DFT results

r²SCAN on HSE06 geometries gives C_Si–Mg_Si in 4H-silicon carbide in P6₃mc (4H polytype, charge -1, spin 1/2, on the quasi-cubic site of Si and the quasi-cubic site of Si, about C1 symmetry, nucleus: C with 1 C at 1.57 Å, 2 Si at 1.92 to 1.93 Å and 1 Mg at 2.26 Å, with the most spin) (remark: in a test radical the isotropic part was over 25% off the all-electron value) an isotropic HFCC for ¹³C of 117 MHz and an anisotropic ¹³C HFC A_aniso (A∥ = A_iso + 2A_aniso) of 58.7 MHz.